compound & symmetry & theory & remark & energy of mixing from CuGa2S3Br and CuAl2S3Br in the Cm structure [meV/atom] \\
\hline
GaAlCuS$_{3}$Br & Cm & HSE06 & doubtful: it includes the strain energy of another functional's geometry & -2.274 \\